Simulation summary

Hg₃Mg₂Zn₂Se₇ (No. 1) | SOGGA (remark: doubtful: it includes the strain energy of another functional's geometry) | Hg₃Zn₄Se₇–Hg₃Mg₄Se₇ mixing energy (R3 endmembers as reference): 2.340 meV per atom